According to rev-vdW-DF2//r2SCAN+rVV10, Mo(C6H6)2 adsorbed on the clean m-WO3(001) surface (adsorbed as the whole molecule, 0.92 per square nanometre) (remark: not checked against measurements; the gap nearly closes, so it's sensitive to the cell and method) has an adsorption energy (negative if bound) of -1.71 eV.
According to rev-vdW-DF2, atomic Cl adsorbed on Al/Ni-terminated NiAl(110) precovered with 8.5 Cl per nm² (0.94 nm² cell) (remark: this method missed its lab check on clean surfaces) has an adsorption energy E_ads (negative = bound) of -2.45 eV and a ΔE_ads relative to the clean surface (positive = weaker adsorption) of 0.87 eV.
According to rev-vdW-DF2//r2SCAN+rVV10, PCl3 adsorbed on Cl-terminated Si(100)-(2×1) with one Cl per dimer atom (adsorbed as the whole molecule, 0.85 per square nanometre) (remark: not checked against measurements) has an adsorption energy (negative if bound) of -0.27 eV.
At the rev-vdW-DF2//r2SCAN+rVV10 level, HNMe2 adsorbed on bare monoclinic ZrO2(-111) (adsorbed as the whole molecule, 0.75 per square nanometre) shows an adsorption energy (negative if bound) of -1.42 eV.
According to optB88-vdW//rev-vdW-DF2, BH2OH adsorbed on Mo(110) (remark: the same calculation in rev-vdW-DF2 missed its lab check) has an adsorption energy E_ads (negative = bound) of -2.05 eV and an energy of formation from BH3(g), H2O(g) and H2(g) of -3.50 eV.
According to optB88-vdW//rev-vdW-DF2, the AlH2I/Cu(111) adsorption system (remark: the same calculation in rev-vdW-DF2 missed its lab check) has an adsorption energy E_ads (negative = bound) of -1.88 eV and an energy of formation from Al(s), HI(g) and H2(g) of -2.13 eV.
At the rev-vdW-DF2 level, cyclo[C(CH3)CH2CH2CH2CH] adsorbed on Si-terminated ZrSi2(021) (axes c < a < b) (remark: this method missed its lab check) shows an adsorption energy E_ads (negative = bound) of -1.07 eV and a reaction energy of formation from gaseous CH4 and gaseous H2 of 4.17 eV.
At the optB88-vdW//rev-vdW-DF2 level, CH3Cl on N/Ti-terminated TiN(100) (remark: the same calculation in rev-vdW-DF2 missed its lab check) shows an adsorption energy E_ads (negative = bound) of -0.53 eV and an energy of formation from CH4(g), HCl(g) and H2(g) of 0.29 eV.
At the RPBE//rev-vdW-DF2 level, the (CH3)2NNH2/Ir(111) adsorption system (remark: the same calculation in rev-vdW-DF2 missed its lab check) shows an adsorption energy E_ads (negative = bound) of -0.47 eV and an energy of formation from CH4(g), NH3(g) and H2(g) of 3.44 eV.
According to r2SCAN+rVV10, As(NMe2)3 adsorbed on α-cristobalite SiO2(101) with 4.9 single silanols per nm² (adsorbed as the whole molecule, 0.61 per square nanometre) (remark: this method missed its lab check) has an adsorption energy (negative if bound) of -0.99 eV.
According to RPBE//rev-vdW-DF2, cyclic surface species [CH2CH2CH2CHCH] on the Si termination of Mo3Si(110) (remark: the same calculation in rev-vdW-DF2 missed its lab check) has an adsorption energy E_ads (negative = bound) of 0.22 eV and a reaction energy of formation from gaseous CH4 and gaseous H2 of 5.59 eV.
According to ωB97M-V//r2SCAN+rVV10, pyridine adsorbed on bare hexagonal La2O3(0001) (adsorbed as the whole molecule, 0.83 per square nanometre) has an adsorption energy (negative if bound) of -0.88 eV.
According to rev-vdW-DF2//r2SCAN+rVV10, 1,3-dimethylimidazol-2-ylidene adsorbed on hydroxylated monoclinic HfO2(-111), with 2.3 terminal OH and 2.3 bridging OH per nm² (coverage 0.76 per nm², intact) (remark: not checked against measurements) has an adsorption energy (negative if bound) of -1.61 eV.
According to RPA@PBEsol//r2SCAN+rVV10, MeOH adsorbed on hydroxylated α-Al2O3(0001), with 15.3 bridging OH per nm² (adsorbed as the whole molecule, 0.73 per square nanometre) (remark: not checked against measurements) has an adsorption energy (negative if bound) of -0.54 eV.
At the rev-vdW-DF2 level, an Al(CH3)ClF adsorbate on γ-phase TiAl(110) with Al termination (remark: this method missed its lab check) shows an adsorption energy E_ads (negative = bound) of -1.81 eV and a formation energy referenced to solid Al and gas-phase CH4, HCl, HF and H2 of -3.60 eV.
At the r2SCAN+rVV10//rev-vdW-DF2 level, Al(C2H5)3 adsorbed on Al-terminated Al3Ta(110) (remark: the same calculation in rev-vdW-DF2 missed its lab check; some starts fell apart, so it may be short-lived) shows an adsorption energy E_ads (negative = bound) of -1.61 eV and an energy of formation from Al(s), CH4(g) and H2(g) of 3.27 eV.
According to HSE06-D3//r2SCAN+rVV10, Ta(NMe2)5 adsorbed on Ge(100)-(2×1), with one Cl on each dimer atom (adsorbed as the whole molecule, 0.78 per square nanometre) (remark: not checked against measurements; the gap nearly closes, so it's sensitive to the cell and method) has an adsorption energy (negative if bound) of -0.74 eV.
At the r2SCAN+rVV10 level, SO2 on the bare rhodium (111) surface (adsorbed as the whole molecule, 1.01 per square nanometre) (remark: this method missed its lab check) shows an adsorption energy (negative if bound) of -2.31 eV.
According to r2SCAN+rVV10, Si(nPr)(OMe)3 adsorbed on bare Ru(0001) (adsorbed as the whole molecule, 0.63 per square nanometre) (remark: this method missed its lab check) has an adsorption energy (negative if bound) of -1.93 eV.
At the RPBE//rev-vdW-DF2 level, c-CH2CH2CH2CH2CH2 adsorbed on TiSi(210) with Si termination (cell axes b < c < a) (remark: the same calculation in rev-vdW-DF2 missed its lab check) shows an adsorption energy E_ads (negative = bound) of 0.23 eV and a reaction energy of formation from gaseous CH4 and gaseous H2 of 4.34 eV.
At the optB88-vdW//rev-vdW-DF2 level, SiI2 adsorbed on the silicon-terminated (021) face of the C49 polymorph of TiSi2 (a axis shortest, b axis longest) (remark: the same calculation in rev-vdW-DF2 missed its lab check; an adsorbate has partly split; some starts fell apart, so it may be short-lived) shows an adsorption energy E_ads (negative = bound) of -2.27 eV and an energy of formation from HI(g), SiH4(g) and H2(g) of -2.39 eV.
At the rev-vdW-DF2 level, SiI3CH3 on Si-terminated tetragonal WSi2(112) (remark: this method missed its lab check) shows an adsorption energy E_ads (negative = bound) of -0.78 eV and a reaction energy of formation from gaseous CH4, SiH4, HI and H2 of -2.73 eV.
According to RPBE-D3//r2SCAN+rVV10, NO on a fluorinated rutile TiO2(110) slab with 5.2 terminal and 5.2 bridging F per square nanometre (adsorbed as the whole molecule, 0.87 per square nanometre) (remark: not checked against measurements; the gap nearly closes, so it's sensitive to the cell and method; depends on the slab's thickness; the surface is metastable, as it has a lower form) has an adsorption energy (negative if bound) of -0.45 eV.
According to r2SCAN+rVV10//rev-vdW-DF2, CH3CH2CH3 adsorbed on W(110) (remark: the same calculation in rev-vdW-DF2 missed its lab check) has an adsorption energy E_ads (negative = bound) of -0.47 eV and a reaction energy of formation from gaseous CH4 and gaseous H2 of 1.04 eV.